Calculated properties

With rev-vdW-DF2, we obtain for solid Cu2(C5H10NSe2)4 (C5H10NSe2 has SMILES CCN(CC)C(=[Se])[Se-]) (molecular crystal, space group P21/c, Z = 2 in the primitive cell) an average Cu-Se bond distance of 2.518 Å, a closest approach of carbon and hydrogen atoms in different molecules of 2.69 Å, a closest approach of selenium and hydrogen atoms in different molecules of 2.74 Å, a min. intermol. C-C dist. of 3.55 Å and a closest approach of copper and carbon atoms in different molecules of 3.77 Å.